We ran r2SCAN+rVV10 on RbInTe2 [I-4m2] and found that its D_calc is 5.06 g/cm³, its formation energy with respect to competing phases is 54 meV atom⁻¹ and its atomization energy per atom is 2.96 eV/atom.
When GdB9 [Pm-3m] is calculated with r2SCAN meta-GGA, the D_calc is 4.62 g/cm³, the formation energy with respect to competing phases is 1748 meV atom⁻¹, the atomization energy per atom is 4.57 eV/atom and the N(E_F) is 0.31 per eV per atom.
When Ni20Si3B6 [Fm-3m] is calculated with r2SCAN meta-GGA, the D_calc is 7.98 g/cm³, the formation energy with respect to competing phases is 26 meV atom⁻¹, the atomization energy per atom is 5.30 eV/atom and the N(E_F) is 0.58 per eV per atom.
When MnNbO4 [I41md] is calculated with r2SCAN meta-GGA, the D_calc is 5.27 g/cm³ and the atomization energy per atom is 6.05 eV/atom. In the lab, MnNbO4 (rutile, P42/mnm) shows a density of 5.02 g/cm³ (293 K, pycnometry).
When YbRe2 [P63/mmc] is calculated with r2SCAN meta-GGA, the D_calc is 16.75 g/cm³, the formation energy with respect to competing phases is -118 meV atom⁻¹, the atomization energy per atom is 5.82 eV/atom and the N(E_F) is 0.97 per eV per atom.
When NbN [Fm-3m] is calculated with r2SCAN meta-GGA, the D_calc is 8.27 g/cm³, the formation energy with respect to competing phases is 225 meV atom⁻¹, the atomization energy per atom is 6.72 eV/atom and the N(E_F) is 0.43 per eV per atom. Experiment gives NbN (Fm-3m) a density of 8.4 g/cm³ (fcc, 298 K) and a cohesive energy of 7.49 eV per atom (NaCl type).
When V4H7 [P-43m] is calculated with r2SCAN meta-GGA, the D_calc is 4.90 g/cm³, the formation energy with respect to competing phases is 54 meV atom⁻¹, the atomization energy per atom is 3.41 eV/atom and the N(E_F) is 0.41 per eV per atom.
We ran rev-vdW-DF2 on GeSiHF7 [R3m] and found that its D_calc is 2.38 g/cm³.